Crystal & Space group & Case & Functional & Result \\
\hline
Co21Mn2B6 & Fm-3m & - & r²SCAN+DMFT at 600 K with a fixed double counting & magnetic-ion contribution to the states at the poorer edge of the DMFT gap (0 if there is no gap or a wide band sets it) 0.00 %; mean persistent Mn moment (DMFT) 3.29 μB \\
Ni5Ge & Cmme & - & PBEsol+DMFT at 600 K with a fixed double counting & magnetic-ion contribution to the states at the poorer edge of the DMFT gap (0 if there is no gap or a wide band sets it) 0.00 % \\
Mn2ZnGa & I4/mmm & - & r²SCAN+DMFT at 600 K with a fixed double counting & magnetic-ion contribution to the states at the poorer edge of the DMFT gap (0 if there is no gap or a wide band sets it) 0.00 %; mean persistent Mn moment (DMFT) 2.94 μB \\
FeMn2B2 & P4/mbm & j: 0.2, double counting: fixed, bands: pbesol, kelvin: 600 & PBEsol+DMFT at 600 K with J = 0.2 eV and a fixed double counting & magnetic-ion contribution to the states at the poorer edge of the DMFT gap (0 if there is no gap or a wide band sets it) 0.00 % \\